Calculated properties

| crystal | system | theory | remark | energy of H in the interstitial position above its ground-state configuration there [eV] |
|---|---|---|---|---|
| H diffusion along the coincidence-site-lattice interface between Mo(110) and Ti(0001) | 15:14 interface supercell, azimuthal rotation 0.4°, misfit strain of 1.4% and -0.6% taken up by Ti | PBEsol | the same calculation in r2SCAN missed its lab check; an idealized interface; the defect probably lies lower away from the interface; a lower structure of the clean boundary exists | 0.00 |
| hydrogen diffusion along the CSL heterointerface of Ir(111) and β-phase Si3N4(0001) | periodic interface cell with 25:3 surface cells, 30° between the lattices, Si3N4 strain 3.2% × 3.2% | r2SCAN | this method missed its lab check; an idealized interface; some host atoms leave their sites in the lowest form | 0.00 |